DFT results

Hg2La (11-20) (P6/mmm, No. 191), 10.0 Å film / DFT (PBEsol) / work function 3.90 eV
Co2Ge (100) (Pnma, No. 62), 7.4 Å film / HISS / calculated band gap 0.00 eV; vs measured: bulk Co2Ge (hexagonal, P63/mmc): band gap = 0 eV (metallic, no gap)